Calculated properties

r²SCAN predicts that the Li-Ag-Bi compound Li₂AgBi (Fm3̄m) has a share of sunlight that a flat surface absorbs of 47 %, a plasmonic quality −ε1/ε2 at 300 nm of 0.96, a reflectance at 300 nm of 59 %, a transmittance of daylight through a film 10 nm thick of 11 %, a contrast of the reflectance between polarisations at 300 nm of 0 points and a ratio of the second-greatest to the greatest of the three principal plasma energies of 1.